Computed values

With r2SCAN+rVV10, we obtain for a surface Al atom (bonded to 3 N, and to C of the adsorbate; 0.2 Å above the adsorbate-free surface's top heavy atom) beside reacted SiMe4 (split into C3H9Si (on Al and N) and CH3 (on Al)) on bare, unpassivated (101̄0) AlN (at a coverage of 1.08/nm²) (remark: other products may be lower) a shortest bond length Al-N of 1.90 Å, a longest bond length Al-N of 1.99 Å and a bond length Al-C (to the adsorbate) of 1.99 Å.